DFT results

Vacancy-trapped hydrogen in Co (cobalt) (Fm-3m) (ferromagnetic, equilibrium vacancy concentration, p(H2) = 1 bar, assuming no compound formation) was studied in PBEsol on rescaled RPBE geometries (remark: not checked against measurements), where its common logarithm of the equilibrium H-to-host atom ratio in solid solution at 100 °C equals -24.4, its common logarithm of the equilibrium H-to-host atom ratio in solid solution at 400 °C equals -14.6 and its common logarithm of the equilibrium H-to-host atom ratio in solid solution at 800 °C equals -10.0. The reaction Si-O + H2 → Si-H + H-O of one molecule with one Si-O bond in amorphous carbon-doped silicon oxide (SiCOH) with a methyl/Si molar ratio of unity (represented by Si22C22O33H66) (a single 1.64 Å bond, picked for its low TS energy, between the attacked Si (bound to 2 O, 2 C) and the leaving O (bound to 2 Si, bond angle 137°)) was studied in r2SCAN+rVV10 (remark: this method missed its lab check on reaction energies; the glass is a bond-switching model), where its ΔE_rxn (vs. free molecule + empty glass, negative = favourable) equals 1.34 eV. Within B3LYP-D4/C-PCM with no outer waters, aqueous H2O2 (singlet, protonated at O ×2; ligand, in any protonation state: peroxide) is found to have a bond length r(O-H) at the H bearing the most positive charge of 0.975 angstrom and a zero-point energy (ZPE) of 68.7 kJ/mol. Within ωB97M-V//PBE0-D3(BJ), the gas-phase reaction Al(NEt2)3 + H2S → Al(NEt2)2(SH) + HNEt2 (remark: not checked against measurements) is found to have a ΔH_298K for the reaction of -27.3 kJ/mol, a reaction Gibbs free energy at 298 K and 1 bar of -40 kJ/mol, a reaction Gibbs free energy at 500 K and 1 bar of -49 kJ/mol and a reaction Gibbs free energy at 700 K and 1 bar of -59 kJ/mol.